First-principles data

Within GGA-PBE, the (100) surface of HfTi2 (C2/m) (5.3 Å film) is found to have a density of states N(E) averaged over approximately E_F ± 0.2 eV of 1.450 states/eV per atom.